Calculated properties

[PBE] strontium monosilicide (Cmcm, orthorhombic): calculated band gap = 0.00 eV